Computed values

According to DFT (r2SCAN), Fe3Pt6MnNi2 (C2/m) (remark: not the ground state) has a K_0 of 216 GPa.
At the DFT (r2SCAN) level, ZnCd4S3Se2 (Immm) shows an atomic volume of 20.6 Å³ per atom.
According to DFT (r2SCAN), TiSiC2 (Pmc21) has an electron effective mass m* of 0.97 m₀.
At the hybrid DFT (HSE06) level, ZrCo4Ge6 (I-42m) shows a computed electronic band gap of 0.00 eV.
At the r2SCAN+SOC level, Ga substituting for Si (site 4 of 5) in MoSi5C6 (P3m1) (sublattice concentration 1/20) shows an electronic density of states near the Fermi level (within about 0.4 eV) of 0.191 states/eV per atom.
At the DFT (r2SCAN) level, the (11-20) surface plane of IrCo2Ni (P-6m2) (d_slab = 5.2 Å) shows a magnetization M of 1.42 μB per atom.
According to DFT (r2SCAN), a neutral vacant Sb site in GeSb2Te4 (R-3m) (28 atoms per supercell) has an electronic density of states near the Fermi level (within about 0.4 eV) of 0.477 states/eV per atom.
At the DFT (PBEsol) level, a (001) film of CoNi (about 8 Å thick ({10-11} on the underlying hexagonal axes)) shows an electronic density of states near the Fermi level (within about 0.2 eV) of 1.234 states/eV per atom, a spin polarization around the Fermi energy of -74.60 % and a highest spin magnetic moment among all atomic sites of 1.742 μB.
At the r2SCAN+rVV10 level, the (110) surface plane of MoPtPdNi (P4mm) (d_slab = 7.7 Å) shows an electronic density of states near the Fermi level (within about 0.2 eV) of 1.099 states/eV per atom.
According to hybrid DFT (HSE06), a neutral Se vacancy in CuMnSeTe (Cm) (32-atom cell) has an electronic density of states near the Fermi level (within about 0.4 eV) of 0.384 states/eV per atom, a spin polarization around the Fermi energy of 2.07 %, a total magnetization of the cell of 0.429 μB and a highest spin magnetic moment among all atomic sites of 4.538 μB.
According to AM05, Nb2MnRu3 (P4/mmm) has a magnetization M of 0.72 μB per atom.
At the r2SCAN+D3(BJ) level, AlGaTe2 (Cm) shows a reciprocal of the direction-averaged inverse hole effective mass of 0.308 m₀, a G_Hill of 16.13 GPa, a modulus of elasticity (Hill average) of 39.77 GPa, an energy relative to the composition-weighted average of GaTe and AlTe in their R-3m forms of -16.09 meV atom⁻¹ and a Hill-averaged Poisson ratio of 0.233.
At the DFT (r2SCAN) level, a neutral S vacancy (site 3 of 3) in Zn7S5Se2 (Imm2) (28-atom cell) shows a computed maximum gap around the Fermi energy of 2.322 eV and a computed energy gap between occupied and unoccupied states of 2.322 eV.
At the DFT (r2SCAN) level, the (10-10) surface plane of ZrPo (P63/mmc) (d_slab = 9.8 Å) shows a vacuum work function of 3.68 eV.
At the DFT (PBEsol) level, I substituting for Te (site 1 of 2) in Cu2Al2SeTe3 (C2) (doped with 16.7% iodine) shows a computed maximum gap around the Fermi energy of 0.592 eV and a computed energy gap between occupied and unoccupied states of 0.000 eV.
At the hybrid DFT (HSE06) level, the (001) surface plane of GdLuO3 (Pnma) (d_slab = 5.6 Å) shows a VBM depth below vacuum of 6.32 eV.
At the DFT (PBEsol) level, a neutral Sr vacancy in SrAl2S4 (Cccm) (28-atom cell) (remark: doubtful: the moment doesn't fit the electron count, so bands are partly filled on this k-mesh) shows a computed maximum gap around the Fermi energy of 3.332 eV and a computed energy gap between occupied and unoccupied states of 0.000 eV.
At the r2SCAN+D3(BJ)+SOC level, a neutral Nb interstitial in Ti3NbN (Pm-3m) (35-atom cell, from the pure elements) shows a defect formation enthalpy ΔH_f of 4.96 eV.
According to r2SCAN+SOC, Sr3Pd7Al2 (R-3m) has an electronic density of states near the Fermi level (within about 0.4 eV) of 0.370 states/eV per atom.
At the hybrid DFT (HSE06) level, the (010) surface of Co3Si (Cmcm) (3.7 Å film) (remark: doubtful: the cells may be in different spin or electronic states, so their differences needn't come from the stated change) shows a magnetization M of 1.24 μB per atom.
At the DFT (PBEsol) level, Lu3BiO3 (C2/m) shows an electronic density of states near the Fermi level (within about 0.4 eV) of 0.129 states/eV per atom.
According to HSEsol, the (010) surface of HfZr3N2 (Amm2) (3.8 Å film) (remark: doubtful: it includes the strain energy of another functional's geometry) has a γ_surf of 2.35 J/m^2.
At the optB86b-vdW level, W substituting for Mo (site 2 of 2) in K2Mo3As3 (P-6m2) (1 in 12) shows an electronic density of states near the Fermi level (within about 0.4 eV) of 0.544 states/eV per atom.
According to DFT-LDA, IrPb (Cmcm) has an electronic density of states near the Fermi level (within about 0.4 eV) of 0.621 states/eV per atom.
According to DFT (r2SCAN), a neutral vacant Al site (site 2 of 3) in In3GaAl3N7 (R3m) (42 atoms per supercell) (remark: doubtful: the moment doesn't fit the electron count, so bands are partly filled on this k-mesh) has a total magnetization of the cell of 2.772 μB and a highest spin magnetic moment among all atomic sites of 0.650 μB.
At the r2SCAN+rVV10 level, Ti2In5 (P4/mbm) shows an electronic density of states near the Fermi level (within about 0.4 eV) of 0.622 states/eV per atom.
At the DFT (PBEsol) level, a neutral vacant Sc site (site 2 of 3) in YSc3Cu4 (P4/mmm) (32 atoms per supercell) shows an electronic density of states near the Fermi level (within about 0.4 eV) of 0.769 states/eV per atom.
At the DFT (PBEsol) level, the (110) surface plane of PdNiCu4 (P4/mmm) (d_slab = 9.4 Å) shows a vacuum work function of 4.92 eV.
At the DFT (r2SCAN) level, Sb substituting for Te (site 2 of 3) in Cd6SSe2Te3 (Cm) (16.7% Sb) (remark: doubtful) shows a total magnetization of the cell of 0.333 μB and a highest spin magnetic moment among all atomic sites of 0.097 μB.
According to DFT-LDA, Cd substituting for Rh (site 2 of 2) in NbRh (Pmma) (doped with 8.33% cadmium) has an electronic density of states near the Fermi level (within about 0.4 eV) of 0.885 states/eV per atom.
According to PET-OMAD-S (machine-learned potential), Br substituting for Se in NaAg2TlSe2 (P-3m1) (sublattice concentration 1/18) has a substitution energy of -0.32 eV.
At the MACE-MPA-0 (machine-learned potential) level, the (11-20) surface plane of CoNiCu2 (P-6m2) (d_slab = 4.9 Å) shows a γ_surf of 1.93 J/m^2.